Simulation summary

Formula & Space group & System & Method & E$_{surf}$ [J m⁻²] \\
\hline
chalcopyrite CdGeAs2 & I-42d & (110) surface, 12.6 Å film & PET-OMat-S (machine-learned potential) & 0.44 \\
strontium hafnate(100) & Pnma & 11.5 Å thick & PET-MAD-S 1.6+D3(BJ) (machine-learned potential) & 1.69 \\
RhPb2 & I4/mcm & (101) surface, 8.8 Å film & PBEsol & 0.72 \\
ScAlN2 & P4/mmm & (110) surface, 10.7 Å film & PET-OMAD-S (machine-learned potential) & 1.15 \\